HSE06 hybrid DFT gives Ti2Mn2Pt2AlGe (space group P-4m2) a magnetization M of 0.12 μ_B/atom. r2SCAN meta-GGA predicts that Sc3Mn2Pd (space group P4/mmm) has a magnetization M of 0.81 μ_B/atom. DFT-LDA predicts that CoCuAuNi2 (space group P4mm) has a magnetization M of 0.48 μ_B/atom. HSE06 hybrid DFT predicts that LiLa2FeO6 (space group R-3) (under uniaxial strain of -1.5% in the [0001] direction) (remark: not the ground state) has a magnetization M of 0.30 μ_B/atom. DFT-LDA predicts that BaMoSe3 (space group P6_3/mmc) (external pressure of 4 GPa) has a magnetization M of 0.25 μ_B/atom. HSE06 hybrid DFT gives Na2AlNiO4 (space group P2/m) (external pressure of 6 GPa) (remark: not the ground state) a magnetization M of 0.00 μ_B/atom. r2SCAN meta-GGA gives SbNiF6 (space group R-3) (at 1.5 GPa) a magnetization M of 0.14 μ_B/atom. DFT (PBEsol) gives Mn2N (space group P-31m) (moments aligned in the same direction) a magnetization M of 1.17 μ_B/atom. LAK predicts that FeGaAl (space group P4_2/mmc) (remark: not the ground state) has a magnetization M of 0.54 μ_B/atom. r2SCAN+SOC gives Ni3Zn (space group I4/mmm) a magnetization M of 0.37 μ_B/atom. DFT-LDA gives Sc4CoCu3 (space group P4/mmm) ((001) in-plane biaxial strain of -3.6%, no out-of-plane cell relaxation) (remark: doubtful) a magnetization M of 0.00 μ_B/atom. HSE06 hybrid DFT gives RuYF6 (space group R-3m) a magnetization M of 0.12 μ_B/atom. DFT (PBEsol) predicts that TiV15 (space group Pm-3m) (in the unit cell of TiNb15) (remark: doubtful) has a magnetization M of 0.03 μ_B/atom. optB88-vdW+U predicts that C12H24MnN6O2S4 (space group P2_1/c) (external pressure of 2 GPa) has a magnetization M of 0.10 μ_B/atom. HISS predicts that L12 Fe3Ga (under uniaxial strain of -1.5% in the [111] direction) (remark: doubtful: the cells may be in different spin or electronic states, so their differences needn't come from the stated change) has a magnetization M of 1.98 μ_B/atom. HISS gives RhCo3Ni (space group Imm2) a magnetization M of 0.00 μ_B/atom.